DFT results

We ran r2SCAN on orthorhombic V3MnRu4 [Pmmm] and found that its states at the Fermi level per eV per atom of its element (V 3d) is 1.16, its states at the Fermi level per eV per atom of its element (Mn 3d) is 0.23 and its states at the Fermi level per eV per atom of its element (Ru 4d) is 0.34.